First-principles data

When CaMn2O4 (P2_1/m) is calculated with r2SCAN+U, the hole band mass in a direction inclined at 12° to [100] is 2.0 m_0 and the effective hole mass along a direction tilted 12° from the normal to the a–b plane is 8.5 m_0.